DFT results

| crystal | symmetry | case | functional | remark | substitution energy E_sub [eV] |
|---|---|---|---|---|---|
| L10 CoPt | P4/mmm | Ti substituting for Pt, 1 in 16 | DFT-r2SCAN | doubtful | -0.87 |
| Bi2O2Te | I4/mmm | Se substituting for O, 1 in 10 | r2SCAN+D3(BJ) | - | 3.17 |
| ordered Sn0.125Ge0.25Si0.625 | P3m1, #156 | P on the Si site (site 4 of 10), substitution level 1/30 | DFT (LDA) | doubtful: it includes the strain energy of another functional's geometry | 0.25 |
| Fe3AuO | Cmcm, #63 | B on the O site, substitution level 1/6 | r2SCAN+rVV10 | doubtful: it includes the strain energy of another functional's geometry | 2.88 |
| Sc2ZnGa | P4/mmm | Al substituting for Ga, 1 in 8 | r2SCAN+SOC | - | 0.39 |
| Y4Cu2ZnGa | R-3m | Pb substituting for Ga, 1 in 4 | MS1 | doubtful: it includes the strain energy of another functional's geometry | 0.07 |
| PtSi3As2 | P1, #1 | Au on the Pt site (site 2 of 2), substitution level 1/6 | DFT-PBEsol | - | 2.04 |
| Cu2ZnSiSTe3 | Cm, #8 | Hg on the Zn site, substitution level 1/4 | PET-OMAD-S+D3(BJ) (machine-learned potential) | - | 0.62 |
| Al4Zr2C5 | C2/m, #12 | Cu on the Al site (site 2 of 2), substitution level 1/12 | r2SCAN+rVV10 | - | 3.14 |
| TaMoS4 | R3m, #160 | Bi on the Ta site, substitution level 1/4 | DFT (LDA) | doubtful: it includes the strain energy of another functional's geometry | 5.80 |
| Ag7Cu2In3 | Pm, #6 | Cd on the In site (12-fold site), substitution level 1/9 | PET-MAD-S 1.6 (machine-learned potential) | - | 0.02 |
| ScAl2GaO6 | R3, #146 | Sn on the Al site (site 2 of 2), substitution level 1/8 | MACE-MPA-0 (machine-learned potential) | - | 4.34 |
| cubic zirconium pyrovanadate | Pa-3, #205 | Pd on the Zr site, substitution level 1/4 | optB88-vdW | doubtful: it includes the strain energy of another functional's geometry | 11.13 |
| TiNi2Al | P63/mmc | Zn substituting for Al, 1 in 8 | vdW-DF3-opt2 | - | 0.96 |
| WC-type NbN | P-6m2 | Cr substituting for Nb, 1 in 18 | MACE-MPA-0 (machine-learned potential) | - | 1.86 |
| HgZn5S3Se3 | Pm, #6 | P on the S site (next to 2 Hg and 2 Zn), substitution level 1/6 | DFT-PBEsol | - | 1.72 |
| Hf3Te2 | I4/mmm, #139 | Cd on the Hf site (10-fold site), substitution level 1/15 | r2SCAN+rVV10 | - | 1.26 |
| aluminium (Al) | P4_132, #213 | substitutional Zn atom (site 1 of 2), substitution level 1/40 | SevenNet-0 (machine-learned potential) | - | 0.03 |
| Al4PAsSb2 | P3m1, #156 | In on the Al site (next to 1 As and 3 Sb), substitution level 1/36 | DFT-r2SCAN | - | 0.50 |
| Ti6Al2O | Fm-3m | Mo substituting for Ti, 1 in 24 | DFT-PBEsol | doubtful | 0.66 |
| InGa2AlP4 | I-4, #82 | Si on the P site, substitution level 1/16 | DFT-r2SCAN | doubtful | 2.15 |
| YNiB4 | I4/mmm, #139 | C on the B site (3-fold site), substitution level 1/16 | PET-OMat-S (machine-learned potential) | - | 0.74 |
| Ca4BiTe2Br | I4/mmm, #139 | As on the Bi site, substitution level 1/5 | DFT-PBEsol | - | -0.88 |
| MoAl5 | R-3c | Ni substituting for Al (next to 9 Al and 3 Mo), 1 in 40 | DFT-HSE06 | doubtful | -0.52 |